First-principles data

BaMg11Zn12Se24 (space group Pm) by HSEsol -> magnetic moment 0.0 μB/atom
BaAg3F6 (space group Cmmm) by r²SCAN (remark: the magnetic order is undecided) -> magnetic moment 0.1 μB/atom
PbSb2Te4 (space group R-3m) by r²SCAN+rVV10 -> magnetic moment 0.0 μB/atom
CaMg6Ga2 (space group P4/mmm) by r²SCAN -> magnetic moment 0.0 μB/atom
Y3Cu2Ga (space group Cmcm) by r²SCAN -> magnetic moment 0.0 μB/atom
Pt4Zn3Al (space group I4/mmm) by r²SCAN -> magnetic moment 0.0 μB/atom
HfOsSb (space group F-43m) by r²SCAN -> magnetic moment 0.0 μB/atom
YZn8Sc15O32 (space group R-3m) by HSE06 -> magnetic moment 0.0 μB/atom
NaMg4P3 (space group P4/mmm) by r²SCAN+rVV10 -> magnetic moment 0.0 μB/atom
TaMoB (space group Cmcm) by r²SCAN -> magnetic moment 0.0 μB/atom
CsAlTe3 (space group P21/c) by r²SCAN+rVV10 -> magnetic moment 0.0 μB/atom
NaZr3N4 (space group Pm-3m) by r²SCAN -> magnetic moment 0.0 μB/atom
Pb8HfTi7O24 (space group Pm-3m) by HSE06 -> magnetic moment 0.0 μB/atom
Ca2Cu3Zn2 (space group Cmcm) by r²SCAN+rVV10 -> magnetic moment 0.0 μB/atom
LuIn23Al8P32 (space group P-42m) by r²SCANh -> magnetic moment 0.0 μB/atom
AgRhTe4 (space group P21/c) by r²SCAN+rVV10 -> magnetic moment 0.0 μB/atom
epsilon-Ti2N by PBEsol -> magnetic moment 0.0 μB/atom
YZrSn (space group I4/mmm) by PBEsol -> magnetic moment 0.0 μB/atom
Hf2Sb3Te (space group Pnnm) by r²SCAN+rVV10 -> magnetic moment 0.0 μB/atom
Bi13O20 (space group I23) by r²SCAN+rVV10 (remark: the magnetic order is undecided) -> magnetic moment 0.0 μB/atom
Gd5Bi3 (space group P63/mcm) by r²SCAN+rVV10 -> magnetic moment 0.0 μB/atom
Cr8Rh (space group I4/mmm) by r²SCAN -> magnetic moment 0.0 μB/atom
Bi2SnTe4 (space group R-3m) by rev-vdW-DF2 -> magnetic moment 0.0 μB/atom
Ba2AgAl7 (space group P-4m2) by r²SCAN -> magnetic moment 0.0 μB/atom
L21 Rh2MnGe by r²SCAN -> magnetic moment 1.3 μB/atom [experimental value: saturation moment per atom 1.07 μB (L2_1)]
CdSiAsP (space group I2_12_12_1) by HSE06 -> magnetic moment 0.0 μB/atom
La2Rh4SnSb3 (space group P-4m2) by r²SCAN+rVV10 (remark: the magnetic order is undecided) -> magnetic moment 0.1 μB/atom
CaYGa3O7 (space group Cmm2) by r²SCAN -> magnetic moment 0.0 μB/atom
Cr2B3 (space group Cmcm) by r²SCAN -> magnetic moment 0.0 μB/atom
RhPt2 (space group Immm) by r²SCAN -> magnetic moment 0.7 μB/atom
Ba3SnN (space group P4/mmm) by r²SCAN (remark: the magnetic order is undecided) -> magnetic moment 0.2 μB/atom
Al8TiGe7O28 (space group P1) by HSE06 -> magnetic moment 0.0 μB/atom